DFT results

formula & symmetry & functional & result \\
\hline
BaSr2Au4 & I-42d, #122 & r²SCAN & volume per atom 29.7 Å3/atom \\
NaSCN & Pnma, #62 & HSE06 & calculated min. direct gap 5.44 eV; bandgap calculated with spin–orbit coupling (SOC) 5.34 eV \\
Ba2MnNbO6 & I4/mmm, #139 & r2SCAN+U & occupation n_5p per Ba atom 5.9; DOS-weighted average of E − E_VBM over occupied Ba 5p states -11.12 eV; occupation n_3d per Mn atom 4.9; DOS-weighted average of E − E_VBM over occupied Mn 3d states -3.87 eV; occupation n_4d per Nb atom 2.6; DOS-weighted average of E − E_VBM over occupied Nb 4d states -4.27 eV \\
SrPdZnSb2 & P4/nmm, #129 & r²SCAN & perceptual lightness L* 69; redness (a*) 5; b* -9; C* (CIELAB color) 10 \\
C11H17ClPd & P-1, #2 & r2SCAN+rVV10 & occupation n_4d per Pd atom 8.8; DOS-weighted average of E − E_VBM over occupied Pd 4d states -1.53 eV; occupation n_2p per C atom 3.2; occupation n_1s per H atom 0.7; DOS-weighted average of E − E_VBM over occupied H 1s states -5.03 eV; occupation n_3p per Cl atom 5.5 \\
La3SbPO & P2_1/m, #11 & r2SCAN+rVV10 & ħω_p 2.13 eV; √⟨v_F²⟩ 3.46 ×10⁵ m/s; product of electrical resistivity ρ and carrier mean free path λ 39.8 ×10⁻¹⁶ Ω m²; minimum plasma frequency 1.70 eV; ωp,max 2.41 eV; electrical resistivity times electron mean free path (ρ·λ) for transport along the best axis 31.3 ×10⁻¹⁶ Ω m² \\
Ba6Au3Bi & P2_1/m, #11 & r²SCAN & ρλ figure of merit along the worst transport axis 88.8 ×10⁻¹⁶ Ω m² \\
MgGa2 & Cmmm & r²SCAN & electronic DOS at the Fermi energy 0.33 per eV per atom \\
MgCo3O(PO4)3 & P-1, #2 & r2SCAN+U & occupation n_3d per Co atom 6.8; DOS-weighted average of E − E_VBM over occupied Co 3d states -4.00 eV; occupation n_3p per P atom 1.0; DOS-weighted average of E − E_VBM over occupied P 3p states -5.22 eV; occupation n_2p per O atom 5.1; DOS-weighted average of E − E_VBM over occupied O 2p states -3.04 eV \\
Ba2LaAg3O6 & P4/mmm, #123 & r²SCAN & real permittivity ε′ at 633 nm 2.3; imaginary permittivity ε″ at 633 nm 1.2 \\
Na3Sr2F7 & I4/mmm, #139 & r²SCAN & valence-band hole effective mass within the ab plane 8.9 mₑ \\
Y2Rh3CuSi4 & P-4m2, #115 & HSE06 & calculated energy band gap 0.00 eV \\
C5H12ClNO2 & P2_1, #4 & r2SCAN+rVV10 & absolute value of the nuclear quadrupole coupling constant of chlorine 8.03 MHz; highest pure quadrupole resonance frequency of chlorine 4.26 MHz \\
Rh2PtCu & I-4m2, #119 & r²SCAN & average interband contribution to Im(ε) in the 800–2500 nm range 83 \\
Ba4SrGa5Sn & P-6m2, #187 & r²SCAN & absorption cross section per particle volume (C_abs/V) for a small sphere immersed in water, 400 to 700 nm 15 μm²/μm³; absorption cross section per particle volume (C_abs/V) for a small sphere immersed in water, 700 to 1350 nm 4.3 μm²/μm³ \\
SrZn3 & Cmcm, #63 & r²SCAN & nearest-neighbour Zn–Zn distance 2.50 Å; minimum Sr–Zn interatomic distance 3.17 Å \\
Na4Pu3HfS8 & R-3m & r²SCAN & volume per atom 22.9 Å3/atom \\
Sc2GaAl & Pmma & r²SCAN & mean atoms-in-molecules (AIM) basin volume for Sc 12.5 Å^3; mean atoms-in-molecules (AIM) basin volume for Ga 25.5 Å^3; mean atoms-in-molecules (AIM) basin volume for Al 25.2 Å^3 \\
LaCuHf2N4 & Cmcm & r²SCAN & hull distance 38 meV/atom; atomisation energy per atom 6.48 eV/atom; ρ_calc 10.08 g/cm³; ΔEf with SOC -1.509 eV/atom \\
SrAg4Al6 & P-6m2, #187 & r²SCAN & elastic constant C11 117 GPa; elastic constant C12 75.8 GPa; elastic constant C13 54.3 GPa; elastic constant C33 134 GPa; elastic constant C44 40.3 GPa \\
Ac4Cu3GaO12 & Im-3m, #229 & r²SCAN & 3d-projected local density of states at the Fermi level per eV per copper atom 0.17; 4s-projected local density of states at the Fermi level per eV per gallium atom 0.013; 4p-projected local density of states at the Fermi level per eV per gallium atom 0.003; 6d-projected local density of states at the Fermi level per eV per actinium atom 0.001; 5f-projected local density of states at the Fermi level per eV per actinium atom 0.002; 2p-projected local density of states at the Fermi level per eV per oxygen atom 0.10 \\
K4Na2Pd(HIO6)2·8H2O & P-1, #2 & r²SCAN & pressure derivative of the band gap 56.3 meV/GPa; calculated ∂Eg/∂(ln V) -1.93 eV; calculated direct-gap volume deformation potential aV -1.95 eV; bulk modulus (K) 34.3 GPa \\
AlV2Te4 & Fd-3m & r2SCAN+rVV10 & mean atoms-in-molecules (AIM) basin volume for Al 8.9 Å^3; mean atoms-in-molecules (AIM) basin volume for V 12.7 Å^3; mean atoms-in-molecules (AIM) basin volume for Te 38.6 Å^3 \\
Sc3IrC4 & C2/m, #12 & r²SCAN & occupation n_3d per Sc atom 1.8; Sc 3d-band center vs. EF (occupied states) -3.29 eV; occupation n_5d per Ir atom 7.7; Ir 5d-band center vs. EF (occupied states) -3.76 eV; occupation n_2p per C atom 3.3; C 2p-band center vs. EF (occupied states) -4.79 eV \\